Simulation summary

r2SCAN meta-GGA run on Ga₄BeMg₄ [#12] finished: mean atomic volume = 18 Å^3/atom